cubic CuRhSnTi [F-43m, #216]
functional: MN15
computed band gap: 1.6 eV

tetragonal Hf2Rh [I4/mcm, #140]
functional: vdW-DF3-opt1
computed band gap: 0.0 eV
observed: Hf2Rh (Ti2Ni type, Fd-3m): band gap = 0 eV (a metal, no gap)